Simulation summary

crystal; space group; case; theory; remark; result
clean (111) surface of copper; -; "surface Cu atom (bonded to 9 Cu, and to C and Al of the adsorbate; 0.2 Å above the adsorbate-free surface's top heavy atom) beside intact adsorbed AlMe3, coverage = 1.14/nm2"; RPBE ΔSCF on r2SCAN+rVV10 geometries; its lab check passed, but had no case like this; "Cu 2p3/2 core-level binding energy relative to EF (calibrated against one experimental peak) 932.79 eV; Cu 2p3/2 CLS relative to the substrate component -0.02 eV"
monoclinic hafnia; #14; H–Al complex (H_{i}–Al_{Hf}), net magnetization 1 μB (q = -1), 0 μB (q = -2), metastable geometry for q = -1; DD-r2SCAN; "one charge is never the lowest (negative U); it has rearranged away from the named sites; one vibration describes it poorly; the host also self-traps holes; such values missed their lab check"; photoluminescence linewidth at 0 K for recombination of a valence-band hole with the defect in charge state -2 0.56 eV
amorphous Si2N2O; -; reaction Si-N + HF → Si-F + H-N of one molecule with one Si-N bond, at one 1.75 Å bond picked as typical, with the attacked Si bonded to 4 N, and the leaving N to 3 Si at angles of 109° and 121° to the bond, before the molecule comes; r2SCAN+rVV10; a learned potential made the glass; "net Bader charge of the silicon atom under attack 3.07 e; QTAIM charge of the leaving N atom -2.27 e"
wet-chemical oxidation of the Si-H bond in a Si(SiH3)2(OH)-H cluster representing silicon by aqueous HO2⁻; -; with 3 extra water molecules treated explicitly, 1 mol L⁻¹ etchant, oxidation via a multistep mechanism; r2SCAN-D4/SMD//B3LYP-D4; this method missed its lab check; "Gibbs free energy of the reactant complex relative to the separated reactants at 25 °C -18.5 kJ mol⁻¹; Gibbs free energy of the first transition state (Si-O bond formation) relative to the separated reactants at 25 °C 13.3 kJ mol⁻¹; relative Gibbs energy of the intermediate adduct (25 °C, separated reactants taken as zero) 3.7 kJ mol⁻¹; G(TS2) − G(separated reactants) for H–O bond making, Si–H and O–O bond breaking and H transfer at 25 °C 6.5 kJ mol⁻¹; ΔG of the product complex vs. separated reactants (25 °C) -446.2 kJ mol⁻¹"
unsupported 8-cation-layer ZrO2 (-101) slab cleaved from the monoclinic P21/c phase; -; after adsorption of 5 H2O per 35 Å² on each of the two surfaces; r2SCAN+rVV10; "not checked against measurements; some molecules are loosely bound and turn easily; sensitive to the arrangement of H; the k-mesh can miss a band edge"; EA (bulk band edge, mean of both faces) 2.10 eV
4H-silicon carbide; -; P–F complex (P_{Si}–F_{C}), 4H polytype, charge 0, on the Si site with 4 C at 1.89 to 1.90 Å and the C site with 4 Si at 1.89 Å, atom: P with 3 C at 1.85 to 1.88 Å, part of the defect; r2SCAN; -; QTAIM atomic charge of P in the ground state 1.25 e
rhodium aluminide; #221; freestanding 4-nm-thick (110)-oriented thin film, 19 ML thick; RPBE on rescaled r2SCAN geometries; -; Fermi-level DOS per atom 0.275 states/(eV atom)
wurtzite AlN containing 16.7 at.% gadolinium relative to total cations; -; film orientation (0001), biaxial strain +2%, one Al40Gd8N48 SQS, switching path: uniform, via layered hexagonal; r2SCAN; not checked against measurements; "polarisation switching barrier 315.3 meV per formula unit; energy offset of the reversed-polarization state from the starting state, without dopant migration 4.8 meV per formula unit"
atomic H adsorbed on Mo(110) precovered with 5.3 Cl per nm²; -; 1.12 nm² cell; r2SCAN+rVV10//rev-vdW-DF2; the same calculation in rev-vdW-DF2 missed its lab check on clean surfaces; "H2(g)-referenced formation energy -0.68 eV; adsorption energy penalty vs. the clean surface (positive = weaker binding) 0.14 eV"
tungsten; #229; V_{W} migration, path: a nearest-neighbour hop; PBEsol; -; migration energy ΔEm 1.76 eV
ZrO2 (Pca2₁) doped with Ce at 6.25% of the cation sublattice; -; (001)-oriented film at -2% epitaxial strain, biaxial, one Zr30Ce2O64 special quasirandom structure, uniform switching through the Pbcm phase, oxygen ions passing through the cation planes; LDA; not checked against measurements; "energy offset of the reversed-polarization state from the starting state, without dopant migration -0.2 meV per formula unit; spontaneous polarisation along c, taken as half the switched charge 68.7 μC cm⁻²"
CaAgBi; #194; cell and coordinates from the r²SCAN meta-GGA; PBEsol + Boltzmann transport with a constant mean free path; "not checked against measurements; without dispersion, so weakly bound layers or chains may lie too far apart; its Fermi surface is small, so slight doping could change this greatly"; "orbital MR (B ⊥ I, Bλ = 100 T nm, three-axis average) 4.7 %; orbital MR (B ⊥ I, Bλ = 1000 T nm, three-axis average) 160 %; relative resistivity change from orbital motion in a longitudinal magnetic field, averaged over three axes at Bℓ = 100 T nm 0.97 %; relative resistivity change from orbital motion in a longitudinal magnetic field, averaged over three axes at Bℓ = 1000 T nm 12 %"
zinc-blende ZnS; #216; Na-on-Zn substitution, most stable configuration of each charge state; HSE06; not checked against measurements; isotropic elastic dipole in charge state -1 with the Fermi level at the VBM (positive for lattice expansion) 5.4 eV
α-cristobalite SiO2(101) with a surface NH2 density of 4.9 nm⁻²; -; band of the scissor of NH2 bonded to Si (3 modes per cell) at the reacting site before the step N-H* + Hf(NEtMe)4 → N-Hf(NEtMe)3* + HNEtMe, 1.6 nm² per periodic cell; r2SCAN+rVV10; "such values missed their lab check in r2SCAN+rVV10; one of several forms of this termination"; "mean harmonic wavenumber weighted by IR intensity 1573 cm-1; vibrational wavenumber in the harmonic approximation with hydrogen exchanged for deuterium 1178 cm-1"
polar orthorhombic (Pca21) HfO2 with Y on 6.25% of the cation sites and compensating vacancies on 1.56% of the O sites; -; (001) layer strained biaxially by +1%, random alloy modelled by a single Hf30Y2O63 SQS, no domain walls, long axis as 1 and polarization direction as 3, fluorite taken as the nonpolar reference; r2SCAN; not checked against measurements; "elastic modulus C44 87 GPa; elastic modulus C55 71 GPa; elastic modulus C66 110 GPa"
the aqueous cleavage of the Si-O bond of Si(OSi(OH)3)2(OH)-OSi(OH)3 (a cluster model of SiO2) by acid hydrolysis with H3O⁺; -; 3 further explicit waters, etchant at 1 mol/L, associative path; LC-ωPBE-D3(BJ)/SMD//B3LYP-D4; "this method missed its lab check; probably too high, as the hydronium must stay beside the bond"; "Δ‡G at 25 °C (greatest increase from the reactants or any preceding local minimum) 97.6 kJ mol⁻¹; log10 of the pseudo-first-order Eyring rate constant per bond in s⁻¹ at 25 °C and 1 mol/L etchant -4.3"
cubic indium(III) oxide; -; C-on-O substitution, defect charge -1, spin magnetic moment 1 μB; r2SCAN; -; C off-site displacement Δr 0.13 angstrom
Ga-Zn-O in the amorphous phase (Ga:Zn at. ratio 2:1); -; O atom (bonded to 1 Ga and 3 Zn at 1.87 to 2.26 Å), sample 1, generated by quenching, no defect introduced; LAK on r2SCAN geometries; "such values missed their lab check; a learned potential made the glass"; oxygen-17 quadrupolar coupling C_Q -2.60 MHz
non-crystalline In–Ga–Zn oxide with [In]:[Ga]:[Zn] = 10:1:1; -; "Ga atom (bonded to 6 O; 3.67 Å from the defect) at an O vacancy holding one H (charge +1; as H on metal; the missing O was bonded to 4 In; nearest metals In at 2.0 Å, In at 2.3 Å, In at 2.6 Å, In at 2.7 Å and Ga at 3.4 Å)"; r2SCAN; "not checked against measurements; a learned potential made the glass; without the cell's charged background, about 0.2 eV higher per unit of positive charge; with the core hole its sign may differ"; "initial-state contribution to the Ga 1s binding energy shift from the average over Ga atoms in the defect-free film 0.07 eV; Ga 1s BE shift (initial state only, same atom, defective minus pristine) 0.17 eV"
MoO(NH)(OH)Cl adsorbed on Mo/N-terminated β-Mo2N(001); -; -; rev-vdW-DF2; this method missed its lab check; formation energy (reference states: Mo(s), HCl(g), NH3(g), H2O(g), H2(g)) -4.82 eV
SiF2I2* -> SiF2I* + I* on δ-Ni2Si(100) with Ni termination, in the b < a < c setting; -; -; harmonic transition-state theory on rev-vdW-DF2; this method missed its lab check on barriers; "log10 k_fwd (s⁻¹) at 200 °C 9.8; log10 k_fwd (s⁻¹) at 300 °C 10.3; log10 k_fwd (s⁻¹) at 400 °C 10.6; log10 of the reactive sticking coefficient at 300 °C 0.0"
Y substituting for Hf paired with an O vacancy at the 180° domain wall on (100) in polar orthorhombic (Pca2₁) HfO2; -; no sign change of the tetragonal order parameter at the wall, polar sheets in register, charge +1 defect at (x, y, z) = (0.5, 0, 0.5) and (0.25, -0.25, 0.25) of the nonpolar parent cell, 3-fold O site, one such defect every 51 Å² of wall; LDA on r2SCAN+rVV10 geometries; "not checked against measurements; the wall slides freely from some places; the fixed cell favours places midway through a step; uncorrected for its images' field, which can attract the wall"; binding energy between defect and domain wall, Eb > 0 for attraction 0.563 eV
clean (0001) surface of ruthenium; -; band of the antisymmetric C-H stretch of CH3 bonded to Si (2 modes per cell) at the reacting site before the step Cl* + SiMe3* → SiMe3Cl (earlier: SiMe3Cl dissociates at its bond to Cl), 1.0 nm² per periodic cell; r2SCAN+rVV10; such values missed their lab check in r2SCAN+rVV10; "harmonic frequency ω of the band's lowest-frequency mode 3084 cm-1; highest harmonic normal-mode frequency within the band 3109 cm-1"
O⁻ + MoOCl2(OH2)⁺ ion-pair channel of gas-phase MoO2Cl2(OH2) under electron impact; -; -; ωB97M-V//ωB97X-D3(BJ); not checked against measurements; thermochemical threshold Eth(0 K) 11.93 eV